First-principles data

crystal, symmetry, case, theory, result
Ag (elemental silver), Im-3m, -, DFT-PBE, mean Fermi velocity 13.61 10⁵ m/s; energy relative to the fcc structure 33.54 meV/atom
Mo2WTa, P2/m, -, optB86b-vdW, formation energy -0.09 eV/atom
SnInAu2, P-6m2, -, DFT-r2SCAN, volume 22.5 Å³/atom
SrHgO2, R-3m, +0.75% biaxial strain in the (0001) plane, MACE-MPA-0 (machine-learned potential), "energy relative to the unstrained cell 0.643 meV/atom; mean in-plane stress, positive in tension 0.641 GPa"